Task: estimate the PBEsol result for Pt4Ni2Ge3 (Amm2) (-1% uniaxial strain along [001]).
Answer: longest center-to-vertex distance in the Ge coordination polyhedron 2.705 angstrom and strain averaged over the two transverse directions 0.548 %

Task: estimate the PBE result for a free-standing 2D crystal of TaWS$_{4}$.
Answer: electron work function 5.81 eV